* SrPbCl$_4$ (R$\bar{3}$m, #166), +1.5% uniaxial strain along [11-20]: PBE theoretical direct band gap 4.192 eV